Computed values

[r²SCAN+rVV10 with HSE06 band edges] tetragonal AlGaAs₂(001) [zincblende (100)] grown on tetragonal MgGeP₂(001) (remark: not checked against measurements): valence offset (film less substrate) = 0.47 eV, conduction offset (film less substrate) = 0.13 eV
[HSE06+SOC] GaAs0.9375Sb0.0625/In0.0625Al0.9375As on GaAs0.8125P0.1875(001): electron barrier from the first layer into the second = 0.059 eV, hole barrier from the first layer into the second = 0.634 eV, calculated first layer's gap = 1.168 eV, calculated second layer's gap = 1.861 eV
[r²SCAN+rVV10] 2D heterostructure InSe/BiITe: binding energy = 11.45 meV/Å², spacing = 3.587 Å, interface dipole = 0.03 eV
[r2SCAN meta-GGA] Ru₂Si–BeTe(110) interface: interface energy = 0.88 J/m²
[r²SCAN+rVV10 with HSE06 band edges] monoclinic La₂SiO₅(010) grown on rhombohedral MoS₂(0001): valence offset (film less substrate) = -1.33 eV, conduction offset (film less substrate) = 3.50 eV
[r²SCAN+rVV10] W(110)/MgSiN₂(100) stack: spacing = 1.70 Å
[r²SCAN+rVV10] film of cubic Ni₃Ge(110) on tetragonal PbBrF(001) (remark: this method failed a lab check: work of separation): work of separation = 1.23 J/m²
[r²SCAN+rVV10] R-3c Al2O3(0001) on Im-3m Fe(111) (remark: an idealized interface; this method failed its lab check): inverse interface capacitance with frozen ions = 0.6 m²/F, added equivalent oxide thickness with frozen ions = 0.2 Å
[r2SCAN meta-GGA] Zn substituting for Ge or Si at the Si/Si₀.₇₅Ge₀.₂₅(001) interface, 1.66 × 10¹⁴ atoms per square centimeter (remark: the alloy is an ordered stand-in): energy relative to the main interface site (in place of Si, in the first atomic layer of Si0.75Ge0.25) = 0.08 eV, energy relative to the main interface site (in place of Si, in the interior of Si) = 0.24 eV
[r²SCAN+rVV10] film of rhombohedral AgInO₂(011̄2) on cubic Si(110): work of separation = 2.16 J/m², shortest distance across = 1.64 Å, interface dipole = -0.39 eV
[r²SCAN+rVV10] film of rhombohedral Bi(0001) on cubic BaMoO₃(110): work of separation = 0.46 J/m², shortest distance across = 3.09 Å, contact potential = 0.82 eV
[r²SCAN+rVV10] Ag(001)/PdCoO₂(011̄2) stack: work of separation = 1.54 J/m², work of adhesion (at most twice the metal's surface energy) = 1.54 J/m², contact angle = 79 degrees, spacing = 1.94 Å